Computed values

| crystal | symmetry | method | result |
|---|---|---|---|
| Sc3Ir2Pt | P4/mmm | DFT-r2SCAN | electron occupation of the 3d subshell per scandium atom 1.8; scandium 3d band centre (filled states only, Fermi level at zero) -3.13 eV; electron occupation of the 5d subshell per iridium atom 8.1; iridium 5d band centre (filled states only, Fermi level at zero) -3.15 eV; electron occupation of the 5d subshell per platinum atom 9.0; platinum 5d band centre (filled states only, Fermi level at zero) -3.89 eV |
| C18H14N4OS | P21 | r2SCAN+rVV10 | electron occupation of the 2p subshell per carbon atom 2.7; mean energy of the filled carbon 2p states measured from the valence band edge -5.66 eV; electron occupation of the 1s subshell per hydrogen atom 0.7; mean energy of the filled hydrogen 1s states measured from the valence band edge -6.55 eV; electron occupation of the 2p subshell per oxygen atom 4.6; mean energy of the filled oxygen 2p states measured from the valence band edge -3.60 eV |